Compound	Space group	Method	Result
Ta2NbRh3	P4/mmm	DFT (r2SCAN)	unscreened plasma energy of free electrons 7.18 eV; least unscreened plasma energy over polarisations 6.91 eV; lowest plasmon 10.14 eV; sunlight absorbed by an opaque piece 35 %; daylight through a 10 nm film 13 %; width of hyperbolic range 0.00 eV
monoclinic Pt3PdZr4	Pm	DFT (r2SCAN)	unscreened plasma energy of free electrons 3.15 eV; least unscreened plasma energy over polarisations 2.69 eV; lowest plasmon 13.45 eV; sunlight absorbed by an opaque piece 46 %; daylight through a 10 nm film 26 %; width of hyperbolic range 0.00 eV
monoclinic Al4Zn5Ag	C2/m	DFT (r2SCAN)	unscreened plasma energy of free electrons 8.96 eV; least unscreened plasma energy over polarisations 8.19 eV; lowest plasmon 13.82 eV; plasmonic quality −ε1/ε2 at 633 nm 1.5; sunlight absorbed by an opaque piece 14 %; daylight through a 10 nm film 15 %
tetragonal AlHf2ScC	P4/mmm	DFT (r2SCAN)	unscreened plasma energy of free electrons 3.94 eV; lowest plasmon 16.35 eV; interband onset 0.60 eV; sunlight absorbed by an opaque piece 53 %; daylight through a 10 nm film 19 %; width of hyperbolic range 0.00 eV